{"formula": "monoclinic HfO₂", "case": "Ba–Cu defect pair (Ba_{Hf}–Cuᵢ), in its lowest form at each charge", "xc": "DD-r²SCAN", "remark": "not checked against measurements", "V_rel (q = 0) [Å^3]": 26.6}
{"formula": "bixbyite In2O3", "sg": "Ia-3", "case": "W on In's site next to interstitial O, in its lowest form at each charge", "xc": "DD-r²SCAN", "remark": "not checked against measurements", "relaxation volume (charge state +3, electron reservoir at the VBM) [Å^3]": 6.9, "charge-state +3 relaxation volume, Fermi level pinned to the conduction band edge [Å^3]": 24.0, "lowest (most negative or least positive) strain derivative of the formation energy among defect orientations, (001) biaxial tension, charge state +3, Fermi level at the valence band maximum [meV/%]": -106, "largest (most positive) strain derivative of the formation energy among defect orientations, (001) biaxial tension, charge state +3, Fermi level at the valence band maximum [meV/%]": -45, "strain derivative of the defect formation energy for uniaxial stress along [110] (tensile strain positive), charge state +3, EF at the VBM, minimum over defect orientations [meV/%]": -63, "maximum strain derivative of the defect formation energy over orientations, uniaxial tension along [110], charge state +3, Fermi level at the VBM [meV/%]": 0}
{"formula": "α-Al2O3", "sg": "R-3c", "case": "Mg on Al's site next to Y on Al's site, in its lowest form at each charge", "xc": "HSEsol", "remark": "not checked against measurements", "relaxation volume (charge state +1, electron reservoir at the VBM) [Å^3]": 18.2, "charge-state +1 relaxation volume, Fermi level pinned to the conduction band edge [Å^3]": 26.2}
{"formula": "c-Si", "case": "As–Pt defect pair (As_{Si}–Pt_{Si}), in its lowest form at each charge", "xc": "DD-r²SCAN", "remark": "the spin is unsure", "relaxation volume (charge state -1, electron reservoir at the VBM) [Å^3]": 0.4, "charge-state -1 relaxation volume, Fermi level pinned to the conduction band edge [Å^3]": 3.1, "lowest (most negative or least positive) strain derivative of the formation energy among defect orientations, (001) biaxial tension, charge state -1, Fermi level at the valence band maximum [meV/%]": -107, "largest (most positive) strain derivative of the formation energy among defect orientations, (001) biaxial tension, charge state -1, Fermi level at the valence band maximum [meV/%]": 49, "strain derivative of the defect formation energy for uniaxial stress along [110] (tensile strain positive), charge state -1, EF at the VBM, minimum over defect orientations [meV/%]": -65, "maximum strain derivative of the defect formation energy over orientations, uniaxial tension along [110], charge state -1, Fermi level at the VBM [meV/%]": 77}
{"formula": "4H-SiC", "sg": "P63mc", "case": "S on C's site next to interstitial F, in its lowest form at each charge", "xc": "DD-r²SCAN", "remark": "not checked against measurements", "V_rel (q = 0) [Å^3]": 17.6, "formation energy sensitivity to equibiaxial tensile strain in the (001) plane for the defect with charge 0, ∂E_form/∂ε [meV/%]": -456, "strain derivative of the defect formation energy for uniaxial stress along [100] (tensile strain positive), charge state 0, minimum over defect orientations [meV/%]": -183, "rate of change of the formation energy with uniaxial-stress tensile strain along [100], q = 0, highest value over orientations [meV/%]": -181}
{"formula": "low quartz (SiO₂)", "case": "Zr–vacancy defect pair (Zr_{Si}–V_{O}), in its lowest form at each charge", "xc": "r²SCAN", "remark": "not checked against measurements", "relaxation volume (charge state -1, electron reservoir at the VBM) [Å^3]": 17.5, "charge-state -1 relaxation volume, Fermi level pinned to the conduction band edge [Å^3]": 2.6}
{"formula": "HfZrO₄", "sg": "Pc", "case": "F–Ta defect pair (F_{O}–Ta_{Hf}), an ordered alloy, in its lowest form at each charge", "xc": "HSE", "remark": "the pair may not be bound; not checked against measurements", "relaxation volume (charge state +1, electron reservoir at the VBM) [Å^3]": -1.0, "charge-state +1 relaxation volume, Fermi level pinned to the conduction band edge [Å^3]": 0.8}
{"formula": "zincblende GaP", "sg": "F-43m", "case": "Hf–vacancy defect pair (Hf_{Ga}–V_{Ga}), in the lowest form on its migration path", "xc": "GGA-PBEsol", "remark": "a rival form or path lies close; not checked against measurements", "relaxation volume (charge state -2, electron reservoir at the VBM) [Å^3]": -10.8, "charge-state -2 relaxation volume, Fermi level pinned to the conduction band edge [Å^3]": -4.0}
{"formula": "wurtzite GaN", "sg": "P6₃mc", "case": "P–Ga defect pair (P_{N}–Gaᵢ), in its lowest form at each charge", "xc": "r²SCAN", "remark": "not checked against measurements", "relaxation volume (charge state +3, electron reservoir at the VBM) [Å^3]": 29.5, "charge-state +3 relaxation volume, Fermi level pinned to the conduction band edge [Å^3]": 46.7, "slope of defect formation energy vs. (001) biaxial tensile strain, charge state +3, Fermi level at VBM [meV/%]": -626, "strain derivative of the defect formation energy for uniaxial stress along [100] (tensile strain positive), charge state +3, EF at the VBM, minimum over defect orientations [meV/%]": -225, "maximum strain derivative of the defect formation energy over orientations, uniaxial tension along [100], charge state +3, Fermi level at the VBM [meV/%]": -204}
{"formula": "wurtzite AlN", "sg": "P63mc", "case": "Hf on Al's site next to Li on Al's site, in its lowest form at each charge", "xc": "HSE", "remark": "not checked against measurements", "relaxation volume (charge state +1, electron reservoir at the VBM) [Å^3]": 11.1, "charge-state +1 relaxation volume, Fermi level pinned to the conduction band edge [Å^3]": 18.1, "slope of defect formation energy vs. (001) biaxial tensile strain, charge state +1, Fermi level at VBM [meV/%]": -222, "strain derivative of the defect formation energy for uniaxial stress along [100] (tensile strain positive), charge state +1, EF at the VBM, minimum over defect orientations [meV/%]": -80, "maximum strain derivative of the defect formation energy over orientations, uniaxial tension along [100], charge state +1, Fermi level at the VBM [meV/%]": -76}
{"formula": "zincblende CdTe", "sg": "F-43m", "case": "B interstitial defect (Bᵢ), in the lowest form on its migration path", "xc": "HSE", "remark": "not checked against measurements", "relaxation volume (charge state +3, electron reservoir at the VBM) [Å^3]": 66.6, "charge-state +3 relaxation volume, Fermi level pinned to the conduction band edge [Å^3]": 107.9}